At the r²SCAN level, an O atom (bonded to 2 In and 1 Ga; 2.57 Å from the defect) at an O vacancy holding one H (charge -1; as H on metal; the missing O was bonded to 1 In and 2 Ga; nearest metals Ga at 1.6 Å, In at 1.6 Å, Ga at 2.2 Å, In at 3.1 Å and Ga at 3.6 Å) in a-InGaZnO4 model prepared by cooling at 3 K/ps (remark: not checked against measurements; a learned potential made the glass; metals trap two of the electrons, and in HSE06 such forms are almost never as stable as charge +1; without the cell's charged background, about 0.2 eV higher per unit of positive charge; with the core hole its sign may differ) shows an initial-state O 1s core-level binding energy shift relative to the O average in the defect-free film of -0.30 eV and an initial-state oxygen 1s core-electron binding energy minus that of the same atom without the defect of -0.12 eV.